Simulation summary

According to transition-state theory on rev-vdW-DF2//r2SCAN+rVV10, the reaction Ru(EtCp)2 → C14H17Ru* + H* (by C-H scission, on the surface's metal atoms; Ru(EtCp)2 = bis(ethylcyclopentadienyl)ruthenium) at a full inhibitor layer of pentanenitrile (bound by BuCN → C5H8N* + ½ H2; 2.8 per nm²), less one molecule per cell, on pristine TiN(100) (in-plane cell area 1.78 nm², pressure of the gas 10 Pa) (remark: not checked against measurements; its electronic state is in doubt; no saddle was found; the products lie above the transition state; with estimated vibrations) has a base-10 logarithm of the reactive sticking coefficient, 250 °C of -7.6.
At the transition-state theory on r2SCAN+rVV10 level, the reaction RuO4 → RuO3* + O* at a full inhibitor layer of 1-octanethiol (bound by OctSH → C8H17S* + ½ H2; 5.7 per nm²) on bare Ru(0001) (1.57 nm² cell, gas at 10 Pa) (remark: not checked against measurements; from a constrained structure, not a true saddle; the inhibitors move aside, over an unknown barrier; the rate leaves out the wait in a deeper state, so may be far too fast; the top may be a constrained point on the way into the layer; with estimated vibrations) shows a base-10 logarithm of the reactive sticking coefficient, 250 °C of -3.1.